Calculations on a single Co adatom on Al(111) with Pd in a quarter of its top layer with transition-state theory on RPBE with r2SCAN+rVV10's prefactor (remark: not checked against measurements; the adatom is metastable, as it's lower once it enters or rearranges the surface; functionals disagree on its spin; the added element's arrangement is assumed) yield a rate per path of exchange with a surface atom (25 °C) of 2500 s⁻¹, a rate per path of exchange with a surface atom (100 °C) of 190000 s⁻¹, a rate per path of exchange with a surface atom (250 °C) of 2.7e+07 s⁻¹ and a rate per path of exchange with a surface atom (400 °C) of 4.3e+08 s⁻¹. With transition-state theory on r2SCAN+rVV10, we obtain for a single Zr adatom on the Ir(100) surface (remark: this method missed its lab check on barriers; the prefactor is assumed, and may be tenfold off) a rate per path of exchange with a surface atom (25 °C) of 3.9e-17 s⁻¹, a rate per path of exchange with a surface atom (100 °C) of 2.4e-11 s⁻¹, a rate per path of exchange with a surface atom (250 °C) of 9.6e-05 s⁻¹ and a rate per path of exchange with a surface atom (400 °C) of 0.44 s⁻¹.